First-principles data

SrMg2N2 (space group P-3m1), +1.5% uniaxial strain along [1-100]
functional: GGA-PBEsol
theoretical energy band gap: 1.78 eV

CsLiSe (space group No. 129)
functional: HISS
theoretical energy band gap: 3.67 eV

As2Mg (space group No. 33)
functional: WC
theoretical energy band gap: 1.15 eV

Al3As2N (space group No. 119)
functional: HSE
theoretical energy band gap: 0.98 eV

AlAs2In2Sb (space group No. 119), 4.5 GPa
functional: HSE
theoretical energy band gap: 1.15 eV

Br6Na2SnSr (space group No. 146)
functional: r²SCAN
theoretical energy band gap: 3.78 eV

As2BiIn4N (space group No. 160), at the lattice parameters of In4NAs2Sb
functional: r²SCAN
theoretical energy band gap: 0.00 eV

AuBO2 (space group Fmmm)
functional: HSE12s
theoretical energy band gap: 2.59 eV

hafnium oxide (HfO2) (space group No. 137), +3% strain applied along the [001] axis
functional: HSE
theoretical energy band gap: 6.41 eV
measured: unstrained HfO2 (phase not stated): band gap = 5.8 eV (approximate)

B2GaN2P (space group No. 119)
functional: MS2
theoretical energy band gap: 1.25 eV

AlCHf2 (space group No. 12)
functional: r²SCAN+SOC
theoretical energy band gap: 0.00 eV

In2S3Sb2Se3 (space group No. 160), (0001) biaxial strain, ε = +1%
functional: vdW-DF-cx
theoretical energy band gap: 0.90 eV

TiMnRhSi (space group F-43m)
functional: LDA
theoretical energy band gap: 0.26 eV

FeRu2V5 (space group No. 65)
functional: HSE
theoretical energy band gap: 0.00 eV

AsK2Li (space group No. 160), at the lattice parameters of K2LiP
functional: HSEsol
theoretical energy band gap: 0.75 eV

CaO3Pd (space group No. 148)
functional: DD-r²SCANH
theoretical energy band gap: 2.97 eV

FeIr3Rh (space group No. 8)
functional: LDA
remark: not the ground state
theoretical energy band gap: 0.00 eV

BrClI2Rb2 (space group No. 8), (1,1) superlattice
functional: SCAN0
theoretical energy band gap: 3.92 eV

Br2ClInTl (space group No. 1)
functional: HSE
theoretical energy band gap: 1.91 eV

Sc2Au2SnGe (space group P-4m2)
functional: LDA (VWN)
theoretical energy band gap: 0.22 eV

Ag3S4Ti (space group No. 215)
functional: HSE
theoretical energy band gap: 0.00 eV

Bi2Te3-type In2Te3 (space group R-3m)
functional: rVV10
theoretical energy band gap: 0.00 eV
measured: In2Te3 (F-43m): band gap = 1.0 eV (298 K)

Al4S4TeSe (space group Imm2)
functional: HSE
theoretical energy band gap: 3.49 eV

H2ILa (space group No. 166), [11-20]–[1-100] shear strain: +3%
functional: HSE06+D3(BJ)
theoretical energy band gap: 3.02 eV

AgBCo (space group No. 129), at the lattice parameters of MgCoB
functional: LDA
theoretical energy band gap: 0.00 eV

stannite copper zinc germanium selenide, ε_biax = +2% in the (001) plane, all other strains zero
functional: TASK
theoretical energy band gap: 0.29 eV
measured: unstrained Cu2ZnGeSe4 (phase not stated): band gap = 1.63 eV (direct)

Nb3C (space group Cmcm), on the lattice of V3C
functional: GGA-PBEsol
theoretical energy band gap: 0.00 eV

Ba2O5Sc2 (space group No. 123)
functional: r²SCAN
theoretical energy band gap: 1.92 eV

NbIrCo2 (space group P4/mmm)
functional: HSEsol
theoretical energy band gap: 0.00 eV

AlHfNiPd (space group No. 216)
functional: LDA
theoretical energy band gap: 0.00 eV

GeO4Si (space group No. 1), (100) biaxial strain, ε = -0.5%
functional: mTASK
theoretical energy band gap: 6.93 eV

Al3Ir2Rh (space group No. 65), (001) biaxial strain, ε = -2%
functional: HSE
theoretical energy band gap: 0.00 eV